[DFT (PBEsol)] Ba4HfZr3S12 (P-1): volume = 24.2 Å³/atom